[DFT-r2SCAN] monoclinic Na2Zn2O3 [P21/c, No. 14], neutral oxygen vacancy (6-fold site), vs. pure elements, 28 atoms/cell: ΔE_f = 4.34 eV